[LAK on r2SCAN geometries] a-InGaZnO4 obtained at a quenching rate of 270 K ps⁻¹, In atom (bonded to 6 O at 2.05 to 2.25 Å), defect-free, quenched sample 8 (remark: such values missed their lab check, which had only other elements; a learned potential made the glass): ¹¹⁵In quadrupole coupling C_Q (eQV_zz/h) = 216 MHz